DFT results

At the r²SCAN level, CaAuC4 [P6/mmm] shows a volume of 14.1 Å³/atom.
According to r²SCAN, LuAlF6 [R-3] has an energy of formation of -4.10 eV/atom.
According to HSE06, Sr3ONF [P21/m] has a computed band gap of 2.73 eV.
According to r2SCAN+rVV10, GaSnBi [I4mm] has an energy of formation of 0.18 eV/atom.
According to PBE0, Ca18Mg5PtO24 [P1] has a net moment of 0.04 μB/atom.
At the r²SCAN level, CoPdGe2 [Pmc21] shows a shear modulus of 76 GPa and a Young's modulus of 193 GPa.
According to r²SCAN, KCa4Ni4Ru8P12 [Cmmm] has an energy of formation of -0.86 eV/atom.
At the r²SCAN level, Sn9As6OSe2 [Cm] shows an energy of formation of -0.20 eV/atom.
At the r2SCAN+rVV10 level, PaTe3 [P21/m] (remark: the magnetic order is undecided) shows a largest atomic moment of 0.57 μB, a magnetisation of 0.00 T, a size of the spin polarisation at Fermi level of 0.00 % and a lead of parallel spins over the best other order of -1 meV per magnetic atom.
At the r²SCAN level, CaReO4 [I41/amd] shows a volume of 14.9 Å³/atom.
At the r²SCAN level, the V5Si3(2 1 1) surface [I4/mcm] shows a work function of 4.50 eV.
At the r2SCAN+rVV10 level, Cs2NaAs [Cmcm] shows a net moment of 0.00 μB/atom.
At the HSE06 level, CoSn3O7 [P-1] shows a computed least direct gap of 1.91 eV.
At the r²SCAN level, the Zr3SiN(1 3 0) surface [Cmcm] shows a work function of 3.76 eV.
According to r2SCAN+U, Pb5V3O13 [P-1] has a density of 7.10 g/cm³ and an energy above competing phases of 39 meV/atom.
According to r2SCAN+U+rVV10, LTO La2NiO4 has a density of 7.05 g/cm³ and an energy above competing phases of 2 meV/atom. Experimentally, La2NiO4 (Fmmm) has a density of 7.02 g/cm³ (powder, 298 K, from literature cell parameters, X-ray density).